La4CaSi3O13 [P63]
functional: DFT-r2SCAN
mean on site force constant (Ca): 125 N/m
mean on site force constant (La): 193 N/m
mean on site force constant (Si): 745 N/m
mean on site force constant (O): 251 N/m

Ba2As6O11 [P1]
functional: DFT-r2SCAN
remark: signs depend on the cell's orientation
piezoelectric stress coefficient (e11): -0.06 C/m²
piezoelectric stress coefficient (e12): -0.02 C/m²
piezoelectric stress coefficient (e13): -0.21 C/m²
piezoelectric stress coefficient (e14): -0.12 C/m²
piezoelectric stress coefficient (e15): -0.07 C/m²
piezoelectric stress coefficient (e16): 0.12 C/m²

SrNiC2 [Amm2]
functional: DFT-r2SCAN
elastic constant (C11): 152 GPa
elastic constant (C12): 46.0 GPa
elastic constant (C13): 52.9 GPa
elastic constant (C22): 272 GPa
elastic constant (C23): 78.6 GPa
elastic constant (C33): 229 GPa

Ga2CuCl8 [P21/c]
functional: r2SCAN+rVV10
highest phonon frequency: 444 cm-1
highest longitudinal phonon frequency at gamma: 444 cm-1
mean phonon frequency: 179 cm-1
Debye temperature of the mean phonon frequency: 343 K
widest phonon gap: 68 cm-1
zero point energy: 33.3 meV/atom

CdAg2GeTe2Se2 [C2]
functional: r2SCAN + SOC
remark: The undoped crystal's own electrons and holes change the coefficient by 10 μV/K or more up to 10¹⁹ per cm³ at 600 K and up to 10²⁰ at 900 K, and the second set's often at heavier doping and lower temperature too. Those values, of which some even have their sign reversed, hang on the gap, and on giving electrons and holes the same relaxation time. r2SCAN usually makes a gap too narrow. HSE06 gives these bands a gap of 0.67 eV
undoped Seebeck coefficient with scattering by density of states (300 K): -432 μV/K
undoped Seebeck coefficient with scattering by density of states (600 K): -209 μV/K
undoped Seebeck coefficient with scattering by density of states (900 K): -137 μV/K

Al3AgAs2Se2 [P-4m2]
functional: DFT-r2SCAN
largest longitudinal e: 0.08 C/m²
largest longitudinal d: 1.3 pC/N
largest shear d: 2.8 pC/N
size of hydrostatic d: 0.0 pC/N
largest longitudinal g: 15.9 mV m/N
largest thickness coupling k2: 0.1 %

β-CuB4O7, at 600 K
functional: DFT-r2SCAN
lattice thermal conductivity (a): 12 W/(m K)
lattice thermal conductivity (b): 12 W/(m K)
lattice thermal conductivity (c): 16 W/(m K)

ordered SnTe0.25S0.75 [Pm]
functional: r2SCAN and r2SCAN+rVV10
remark: signs depend on the cell's orientation
electrons' part of the Pockels coefficient (r33): -2.24 pm/V
electrons' part of the Pockels coefficient (r11): -1.48 pm/V
electrons' part of the Pockels coefficient (r21): -2.12 pm/V
electrons' part of the Pockels coefficient (r13): 0.88 pm/V
electrons' part of the Pockels coefficient (r23): 0.88 pm/V
electrons' part of the Pockels coefficient (r62): -2.36 pm/V

Ga2TeS4 [I4/m], electron transport
functional: HSE06 + SOC
highest power factor over relaxation time (300 K): 18 ×10¹⁰ W/(m K² s)
highest power factor over relaxation time (600 K): 39 ×10¹⁰ W/(m K² s)
highest power factor over relaxation time (900 K): 49 ×10¹⁰ W/(m K² s)

Sn7GeO16 [Immm], Ge 3d5/2 core level
functional: DFT-HSE06
binding energy from the valence band top: 28.55 eV

ordered Mg0.5Hg0.5S [R3m]
functional: HSE06 + SOC
undoped conductivity over relaxation time (a, 900 K): 0.00024 ×10¹⁸ per Ω m s
undoped conductivity over relaxation time (c, 900 K): 0.00015 ×10¹⁸ per Ω m s

Al8SbAs7 [F-43m], Al 2p core level, reference: aluminium, in space group 225
functional: DFT-r2SCAN
binding energy from the valence band top: 72.84 eV
binding energy shift: 0.14 eV
initial state part of the shift: -0.47 eV
screening part of the shift: 0.61 eV